r2SCAN gives Co2Ni3CuAl6 [Pmm2] a D(E) averaged from about 0.4 eV below to about 0.4 eV above E_F of 0.408 states/eV per atom.